Calculated properties

| Compound | Symmetry | Case | Functional | Remark | Result |
|---|---|---|---|---|---|
| diamond(111), with one H on each top C atom, after replacing 13.7 H per nm² by F | - | reaction H(surface) + 1/2 F2(g) → F(surface) + 1/2 H2(g), 0.88 nm² supercell | HSE06//r²SCAN+rVV10 | r2SCAN+rVV10 missed its lab check on metals | average reaction energy from zero to this coverage -1.70 eV |
| yttrium-doped Hf0.25Zr0.75O2 in the polar Pca2_1 phase, Y on 6.25% of cation sites with compensating V_O on 1.56% of O sites | - | 0 GPa, Zr23Hf7Y2O63 quasirandom supercell, single configuration | HSE06 | not checked against measurements | a lattice parameter 5.273 Å; lattice parameter b 5.067 Å; unit-cell dimension along the c axis 5.105 Å |
| H_i defect in amorphous Ga-Sn-Zn oxide, cation ratio Ga:Sn:Zn = 1:2:4 | - | mean over 3 sites with 1 Ga + 1 Zn around the site, Fermi level at the conduction band minimum, against ½H2 | HSE06 | a learned potential made the glass; not checked against measurements | energy of formation at charge -1, taking only the hydride form for charge -1 0.93 eV |
| bulk TiO2 | I41/amd | etch reaction TiO2(s) + 4 Htfac(g) → Ti(tfac)4(g) + 2 H2O(g) (tfac = trifluoroacetylacetonate) | r²SCAN+rVV10 | - | ΔE_rxn per atom removed (overall reaction) 0.38 eV |